[PBEsol] Cs2 Se1, (010) film, ca. 10 Å thick: ionization potential = 2.68 eV
[AM05] Ba2 Ga6 Ge1 Si1 (Amm2) (remark: doubtful: it includes the strain energy of another functional's geometry): energy of formation = -0.46 eV per atom
[PET-OMat-S (machine-learned potential)] Al1 Co1 Fe1 Ni1 (F-43m), substitutional iridium impurity at the cobalt site, 1/8 substitution: substitution energy = -0.27 eV
[PBEsol] ordered In₀.₅Ga₀.₅S (I4/mcm): reflectance at 589 nm = 27.53 %, refractive index at 589 nm = 3.167, refractive index at 193 nm = 1.790, extinction coefficient at 193 nm = 1.981
[HISS] Au6In3Sb2 (P21/c): density of states within about 0.4 eV of the Fermi level = 0.262 states/eV per atom
[r2SCAN+D3(BJ)] Ga6TeSe2S3 (P3m1): calculated widest gap near the Fermi level = 0.452 eV, calculated gap between filled and empty levels = 0.452 eV
[HSE06] Ag3 N1 O3 Se1 (R3c), substitutional arsenic impurity at the nitrogen site, 1/4 substitution (remark: doubtful: it includes the strain energy of another functional's geometry): substitution energy = -1.24 eV
[PBEsol] Al5 Ni1 Rh2 Ru2, (110) film, ~8 Å thick, outermost Ru replaced by Ir: density of states within about 0.2 eV of the Fermi level = 0.468 states/eV per atom
[LDA] N3 Ti4 (R-3m), substitutional sulfur impurity at the nitrogen site (site 2 of 2), 1/12 substitution (remark: doubtful: the average over energy may be far from the value at the Fermi level itself, and can even change the other way): density of states within about 0.4 eV of the Fermi level = 0.498 states/eV per atom
[sX-LDA] In1 O3 Sb1, sheet: calculated widest gap near the Fermi level = 4.104 eV, calculated gap between filled and empty levels = 4.104 eV
[HSE06] (100) As1 La1 Ru2 Si1 surface (I4mm), film 10.5 angstroms in thickness: work function = 4.06 eV
[TPSS] Hf2 O9 Pb3 Sn1 (P3m1): calculated widest gap near the Fermi level = 3.092 eV, calculated gap between filled and empty levels = 3.092 eV